First-principles data

## iron diboride (space group Pnma)
DFT-r2SCAN results
min. optical phonon freq. at Γ (imag. as negative): 246.9 cm⁻¹
mean κ_lat (T = 300 K): 52.32 W/m-K
average κL at 300 K (isotopically pure): 54.87 W/m-K

## YMn2Pb2 (space group I4/mmm)
DFT-PBEsol results
remark: not the ground state
min. optical phonon freq. at Γ (imag. as negative): 46.87 cm⁻¹

## B1 strontium oxide, -0.5% axial strain in the [110] direction
DFT-PBEsol results
min. optical phonon freq. at Γ (imag. as negative): 201.3 cm⁻¹

## Ti2CoP (space group Amm2)
DFT-PBEsol results
min. optical phonon freq. at Γ (imag. as negative): 146.6 cm⁻¹

## tantala (space group Cmmm), under 6 GPa
DFT-PBEsol results
min. optical phonon freq. at Γ (imag. as negative): -46.75 cm⁻¹

## In5P3AsSb (space group Cm), +2.25% equibiaxial strain in (001), other strain components zero
PET-MAD-S 1.6 (machine-learned potential) results
min. optical phonon freq. at Γ (imag. as negative): 46.60 cm⁻¹

## Pt3Al (space group Pm-3m), +0.8% biaxial strain in the (110) plane
DFT-HSE06 results
min. optical phonon freq. at Γ (imag. as negative): 98.01 cm⁻¹

## LaPdGe2Si (space group I4mm), (100) in-plane biaxial strain of -1%
DFT-PBEsol results
min. optical phonon freq. at Γ (imag. as negative): 96.94 cm⁻¹

## PbZnS2 (space group Pmn21), under 4 GPa
r²SCAN+rVV10 results
min. optical phonon freq. at Γ (imag. as negative): 30.82 cm⁻¹

## Rb4HgP2 (space group R-3m)
DFT-HSE06 results
min. optical phonon freq. at Γ (imag. as negative): 39.08 cm⁻¹

## Cs2AuAs (space group Cmcm), under 4 GPa
DFT-PBEsol results
min. optical phonon freq. at Γ (imag. as negative): 44.83 cm⁻¹

## L11 PtCu (space group R-3m)
DFT-HSE06 results
min. optical phonon freq. at Γ (imag. as negative): 105.2 cm⁻¹